First-principles data

[PBE0-1/3] Na3Mn2BiO6 (space group C2/m), at 10 GPa: calculated minimum direct band gap = 3.847 eV, maximum spin magnetic moment on a single atom = 3.752 Bohr magnetons